Simulation summary

formula, theory, energy relative to the starting structure [eV]
"Si: the Si(001) surface with 1 C, 1 O and 1 H added, structure a9891e", DFT-r2SCAN, -1.28